Calculated properties

r2SCAN meta-GGA predicts that CoZr<sub>6</sub>As<sub>2</sub> [P-62m] has a mass density of 7.21 g/cm^3, an E<sub>compound</sub> − E<sub>competing</sub> phases of 11 meV atom⁻¹, a cohesive energy per atom of 5.74 eV per atom and a N(E<sub>F</sub>) of 0.78 per eV per atom.